Simulation summary

the reaction CHCHO* + O* → CHCO* + OH* on Ir(100) by harmonic transition-state theory on optB88-vdW//rev-vdW-DF2 (remark: the same calculation in rev-vdW-DF2 missed its lab check on barriers; a much lower path may exist) -> log10 of the forward rate constant in site⁻¹ s⁻¹ at 200 °C and unit coverages 0.0, log10 of the forward rate constant in site⁻¹ s⁻¹ at 300 °C and unit coverages 2.5, log10 of the forward rate constant in site⁻¹ s⁻¹ at 400 °C and unit coverages 4.2, log10 of the reverse rate constant in s⁻¹ at 300 °C, per site at unit coverages -0.3
diamond-cubic Ge, N$_{\mathrm{Ge}}$–v$_{\mathrm{Ge}}$ complex, lowest-energy configuration for each charge state by DFT-HSE06 -> ΔV$_{rel}$ (q = -2, E$_F$ = E$_V$) -34.3 Å³, relaxation volume at charge -2, Fermi level at the bottom of the conduction band -50.7 Å³, minimum dE_f/dε over defect orientations for biaxial tensile strain in the (001) plane, q = -2, E$_F$ at the VBM 178 meV/%, upper bound over defect orientations of the formation energy change per unit tensile biaxial strain in the (001) plane, charge -2, Fermi level at VBM 249 meV/%, strain sensitivity of the defect formation energy under [110] uniaxial tensile stress, signed minimum over orientations (q = -2, Fermi level at VBM) 35 meV/%, max. dE_f/dε over orientations (uniaxial stress ∥ [110], tensile ε > 0, q = -2, E$_F$ = E$_{VBM}$) 208 meV/%
oxidation of Si(SiH$_3$)$_2$F-H at its Si-H bond by H$_2$O$_2$ with added NH$_3$ in aqueous solution (cluster model of Si), extra explicit H2O: 3, etchant: 1 M and preassociated, oxidation: multistep by B3LYP-D4/C-PCM (remark: this method missed its lab check) -> rise in G at 25 °C evaluated between the same two points as the ωB97M-V barrier 57.1 kJ/mol
sinoite (Si$_2$N$_2$O), Mn$_{\mathrm{Si}}$ center, charge -2, spin 5/2, about C1 symmetry, nucleus: Mn with 1 O at 1.92 Å and 3 N at 1.99 to 2.02 Å, part of the defect and with the most spin by r²SCAN on HSE06 geometries (remark: not checked against measurements) -> ⁵⁵Mn NQCC (eQV_zz/h) -30.8 MHz